Calculated properties

CdInGaTeSe$_{3}$ (space group P1) | r2SCAN+rVV10 | d$_{NN}$(Ga–Se) 2.42 Å | d$_{NN}$(In–Se) 2.60 Å | d$_{NN}$(Ga–Te) 2.62 Å | d$_{NN}$(Cd–Se) 2.65 Å
Li$_{2}$UTi$_{2}$S$_{6}$ (space group C2/m) | DFT-r2SCAN | d$_{NN}$(Ti–S) 2.49 Å | d$_{NN}$(Li–S) 2.56 Å | d$_{NN}$(U–S) 2.66 Å
Zr$_{2}$FeIr (space group P4/mmm) | DFT-r2SCAN | d$_{NN}$(Zr–Fe) 2.82 Å | d$_{NN}$(Zr–Ir) 2.82 Å
HoRhIn$_{5}$ (space group P4/mmm) | DFT-r2SCAN | d$_{NN}$(Rh–In) 2.74 Å | NN In–In separation 2.96 Å | d$_{NN}$(Ho–In) 3.21 Å
Y4ZnSeS2 (space group P2/m) | DFT-r2SCAN | d$_{NN}$(Y–S) 2.78 Å | d$_{NN}$(Y–Zn) 2.83 Å | d$_{NN}$(Y–Se) 2.88 Å
SrLa$_{3}$Pd$_{8}$ (space group R3m) | DFT-r2SCAN | NN Pd–Pd separation 2.75 Å | d$_{NN}$(La–Pd) 3.22 Å | d$_{NN}$(Sr–Pd) 3.25 Å
CsMnTc$_{2}$O$_{8}$ (space group C2/m) | DFT-r2SCAN | d$_{NN}$(Tc–O) 1.72 Å | d$_{NN}$(Mn–O) 2.03 Å | d$_{NN}$(Cs–O) 3.17 Å
Tl$_{2}$CdI$_{2}$Cl$_{2}$ (space group I4/mmm) | r2SCAN+rVV10 | d$_{NN}$(Cd–Cl) 2.58 Å | d$_{NN}$(Cd–I) 2.95 Å | d$_{NN}$(Tl–Cl) 3.44 Å
Fr$_{2}$CrI$_{6}$ (space group Fm-3m) | r2SCAN+U+rVV10 | d$_{NN}$(Cr–I) 2.75 Å | d$_{NN}$(Fr–I) 4.04 Å
YMoN3 (space group Cmcm) | DFT-r2SCAN | d$_{NN}$(Mo–N) 1.81 Å | d$_{NN}$(Y–N) 2.38 Å
Mo$_{2}$Rh$_{6}$Pt (space group Fmmm) | DFT-r2SCAN | d$_{NN}$(Mo–Rh) 2.67 Å | d$_{NN}$(Rh–Pt) 2.70 Å
NiAlSi (space group R-3m) | DFT-r2SCAN | d$_{NN}$(Ni–Al) 2.37 Å | d$_{NN}$(Ni–Si) 2.38 Å
Ag$_{2}$HfS$_{3}$ (space group C2/m) | DFT-r2SCAN | d$_{NN}$(Hf–S) 2.54 Å | d$_{NN}$(Ag–S) 2.63 Å
C$_{8}$H$_{22}$Al$_{2}$F$_{2}$N$_{2}$O$_{8}$P$_{2}$ (space group P-1) | r2SCAN+rVV10 | d$_{NN}$(N–H) 1.04 Å | d$_{NN}$(H–C) 1.09 Å | d$_{NN}$(P–O) 1.51 Å | d$_{NN}$(Al–F) 1.66 Å
Rb3PbMn2F9 (space group P-3m1) | r2SCAN+U | d$_{NN}$(Mn–F) 2.09 Å | d$_{NN}$(Pb–F) 2.40 Å | d$_{NN}$(Rb–F) 3.04 Å
Nb$_{5}$VMo$_{6}$ (space group Immm) | DFT-r2SCAN | d$_{NN}$(Nb–Mo) 2.73 Å | d$_{NN}$(V–Mo) 2.74 Å
Ba$_{3}$YIn$_{4}$ (space group P4/mmm) | DFT-r2SCAN | NN In–In separation 3.21 Å | d$_{NN}$(Y–In) 3.29 Å | d$_{NN}$(Ba–In) 3.64 Å
YInSe2 (space group R3m) | r2SCAN+rVV10 | d$_{NN}$(Y–Se) 2.85 Å | d$_{NN}$(In–Se) 3.23 Å
SrPd$_{3}$Cu$_{2}$ (space group P6/mmm) | DFT-r2SCAN | d$_{NN}$(Pd–Cu) 2.57 Å | d$_{NN}$(Sr–Cu) 3.15 Å
CsVO(SO$_{4}$)$_{2}$ (space group P2$_{1}$/c) | DFT-r2SCAN | d$_{NN}$(S–O) 1.44 Å | d$_{NN}$(V–O) 1.55 Å | d$_{NN}$(Cs–O) 3.10 Å
CaCoRu$_{2}$B$_{2}$ (space group Cmmm) | DFT-r2SCAN | d$_{NN}$(Co–B) 2.16 Å | d$_{NN}$(Ru–B) 2.16 Å | d$_{NN}$(Ca–B) 2.88 Å
YZrGa (space group I4/mmm) | DFT-r2SCAN | d$_{NN}$(Zr–Ga) 2.94 Å | d$_{NN}$(Y–Ga) 3.09 Å
Mg4Bi3 (space group I-43d) | r2SCAN+rVV10 | d$_{NN}$(Mg–Bi) 3.09 Å
Ti$_{6}$Al$_{2}$O (space group P-3m1) | DFT-r2SCAN | d$_{NN}$(Ti–O) 2.09 Å | d$_{NN}$(Ti–Al) 2.82 Å
La$_{2}$NiPd (space group P2$_{1}$/m) | DFT-r2SCAN | d$_{NN}$(Ni–Pd) 2.89 Å | d$_{NN}$(La–Ni) 3.00 Å
ScAuAl (space group P-62c) | DFT-r2SCAN | d$_{NN}$(Au–Al) 2.62 Å | d$_{NN}$(Sc–Au) 2.84 Å
Tl$_{2}$InPuBr$_{8}$ (space group P2/m) | r2SCAN+rVV10 | d$_{NN}$(In–Br) 2.57 Å | d$_{NN}$(Pu–Br) 2.83 Å | d$_{NN}$(Tl–Br) 3.19 Å
Cu$_{9}$Ta$_{16}$O$_{48}$ (space group Fmmm) | DFT-r2SCAN | d$_{NN}$(Ta–O) 1.92 Å | d$_{NN}$(Cu–O) 1.98 Å
EuNi$_{12}$B$_{6}$ (space group R-3m) | DFT-r2SCAN | d$_{NN}$(Ni–B) 2.02 Å | d$_{NN}$(Eu–Ni) 3.09 Å
BaPbPdF$_{6}$ (space group Aea2) | DFT-r2SCAN | d$_{NN}$(Pd–F) 1.98 Å | d$_{NN}$(Pb–F) 2.53 Å | d$_{NN}$(Ba–F) 2.63 Å
LaSc$_{2}$Ga (space group P4/mmm) | DFT-r2SCAN | d$_{NN}$(Sc–Ga) 2.92 Å | NN La–La separation 3.40 Å
Rb$_{2}$CaZnF$_{6}$ (space group Fm-3m) | DFT-r2SCAN | d$_{NN}$(Zn–F) 2.04 Å | d$_{NN}$(Ca–F) 2.23 Å | d$_{NN}$(Rb–F) 3.02 Å